First-principles data

Na6PbO5 [I4mm, tetragonal], Cd_Na (4-fold site), 16.7% Cd by r2SCAN meta-GGA (remark: doubtful) => net spin moment of the cell 0.468 μB, largest spin moment on one atom 0.073 μB
Ba2ZrSnO6 [P4/mmm, tetragonal], P_O (next to 2 Zr), 1 in 24 by DFT (PBEsol) => net spin moment of the cell 1 μB, largest spin moment on one atom 0.302 μB